At the DFT-r2SCAN level, CsCl-type LaHg shows a volume-normalized absorption cross section of a small nanosphere in water (400–700 nm) of 26 μm²/μm³ and a volume-normalized absorption cross section of a small nanosphere in water (700–1350 nm) of 5.4 μm²/μm³.
According to DFT-r2SCAN, tetragonal intermetallic LaMgSn₂ (P4/mmm) has a magnitude of the Mg quadrupole coupling constant of 2.58 MHz, a Mg NQR frequency ν_NQR (highest line) of 0.775 MHz, a Vzz at the Sn nucleus of -18.3 ×10²¹ V/m² and an EFG asymmetry parameter η at the Sn site of 0.98.
According to DFT-r2SCAN, tetragonal intermetallic CaHf₂Pd₃ (P4/mmm) has a DOS at the Fermi level of 0.62 per eV per atom.
According to r2SCAN shifted to the HSE06 gap, orthorhombic PbAsO₂F (Cmcm) has an a-axis refractive index at 589 nm of 2.16, a refractive index nb at 589 nm of 2.24 and a refractive index at 589 nm for light polarized along c of 2.20.
According to DFT-r2SCAN, Ca2Fe5B4 (Fmmm) has a net spin moment of 0.37 μ_B/atom.
According to r2SCAN+rVV10, tetragonal Sr₂SnAs₂ (strontium tin arsenide) (P4/mbm) has a Sr 4d projected DOS at the Fermi level (states/eV per Sr atom) of 0.30, a Sn 5s projected DOS at the Fermi level (states/eV per Sn atom) of 0.053, a Sn 5p projected DOS at the Fermi level (states/eV per Sn atom) of 0.55, an As 4s projected DOS at the Fermi level (states/eV per As atom) of 0.059 and an As 4p projected DOS at the Fermi level (states/eV per As atom) of 0.35.
According to r2SCAN shifted to the HSE06 gap, rhombohedral AlIrF₆ (aluminum iridium fluoride) (R-3) has a static refractive index n(0) of 1.59, a clamped-ion dielectric permittivity ε(∞) of 2.53, an index of refraction at 589 nm of 1.60, a Δn(λ → ∞) of 0.008, a birefringence at a wavelength of 589 nm of 0.010 and a V-number of 63.
According to DFT-r2SCAN, SrYAl3O7 (Cmm2) has an electron effective mass m* of 0.48 m_e.
At the DFT-r2SCAN level, monoclinic ZnAu₂F₈ (zinc gold fluoride) (P2₁/c) shows a second-order elastic constant C44 of 16.9 GPa, a second-order elastic constant C55 of 31.5 GPa, a second-order elastic constant C66 of 8.3 GPa, a second-order elastic constant C15 of -1.2 GPa, a second-order elastic constant C25 of -1.5 GPa and a second-order elastic constant C35 of 7.8 GPa.
At the r2SCAN+rVV10 level, trigonal Pb₂Bi₂Te₅ (lead bismuth telluride) (P-3m1) shows a Pugh ratio (K/G) of 2.00, a speed of sound (longitudinal) of 2.52 km/s, a transverse sound velocity of 1.38 km/s, an average speed of sound of 1.54 km/s, a characteristic Debye temperature Θ of 139 K and a minimum lattice contribution to the thermal conductivity of 0.27 W/m·K.
At the r2SCAN+rVV10 level, triclinic C₁₂H₁₁IO₄ (P-1) shows a second-order elastic constant C11 of 18.5 GPa, a second-order elastic constant C12 of 4.5 GPa, a second-order elastic constant C13 of 1.4 GPa, a second-order elastic constant C22 of 41.0 GPa, a second-order elastic constant C23 of 6.7 GPa and a second-order elastic constant C33 of 27.7 GPa.
According to DFT-r2SCAN, Sc2Zn3In3 (Pmmm) has an E_form of -0.36 eV/atom.
According to DFT-r2SCAN, tetragonal intermetallic CaRhIn₅ (P4/mmm) has an ε1 at 633 nm of -12 and an absorptive part ε2 of the complex permittivity for 633 nm light of 24.
According to DFT-r2SCAN, rhombohedral intermetallic SrAg₂Al (R-3m) has a volume per atom of 24.7 A^3/atom.
According to DFT-HSE06, triclinic C₁₅H₈Br₂O₃ (P-1) has a computed minimum direct band gap of 3.08 eV and a computed band gap including spin-orbit coupling of 3.02 eV.
According to DFT-r2SCAN, monoclinic intermetallic CaScMg₄ (C2/m) has a L* of 85, an a* (CIELAB colour) of -2, a CIELAB yellow-blue coordinate b* of 3 and a colour coordinate C* (CIELAB) of 4.
According to DFT-HSE06, C12H24S4 (P21) has a computed energy gap of 5.42 eV.
At the DFT-r2SCAN level, Sc3PtGa3Ge2 (P-62m) shows a modulus of rigidity of 44.1 GPa, a modulus of elasticity of 116 GPa, a Poisson ratio of 0.32, a density of 7.24 g cm⁻³, a B of 106 GPa and a universal anisotropy of 1.8.
According to DFT-r2SCAN, BaHfF6 (Cmme) has an electron density-of-states effective mass of 11 m_e, an effective density of states in the conduction band at 300 K of 9.5e+20 cm^-3, a spacing of the two lowest CBs of 0.00 eV, an effective mass of holes of 3.2 m_e, a density of states effective mass of holes of 5.6 m_e and an effective DOS Nv (T = 300 K) of 3.3e+20 cm^-3.
At the r2SCAN+rVV10 level, triclinic C₁₅H₁₅N₃O₂S (P-1) shows a number of electrons in occupied 2p states per N atom of 3.5, a VBM-referenced center of mass of the occupied N 2p partial DOS of -6.18 eV, a number of electrons in occupied 3p states per S atom of 4.4 and a VBM-referenced center of mass of the occupied S 3p partial DOS of -1.64 eV.
According to DFT-r2SCAN, orthorhombic intermetallic Mg₅RhIr₂ (Pbam) has a number of electrons in occupied 4d states per Rh atom of 9.0, a rhodium 4d band centre (filled states only, Fermi level at zero) of -2.17 eV, a number of electrons in occupied 5d states per Ir atom of 8.7 and an iridium 5d band centre (filled states only, Fermi level at zero) of -2.30 eV.
According to DFT-r2SCAN, cubic intermetallic TiMo₂Al (F-43m) has an unscreened free-electron (Drude) plasma energy of 3.71 eV, a lowest plasmon energy ħω_pl of 18.45 eV, a solar absorptivity of the opaque material of 40 %, a luminous transmittance of a 10 nm thick film of 17 % and a mean imaginary dielectric constant ε₂ due to interband transitions at wavelengths of 800 to 2500 nm of 40.
At the DFT-r2SCAN level, monoclinic Ac₂P₃N₇ (C2/c) shows an electron effective mass m* of 1.00 m_e.
According to r2SCAN+rVV10, hexagonal RbYTe₂ (rubidium yttrium telluride) (P6₃/mmc) has a Vzz at the Te nucleus of -0.70 ×10²¹ V/m² and an EFG asymmetry parameter η at the Te site of 0.00.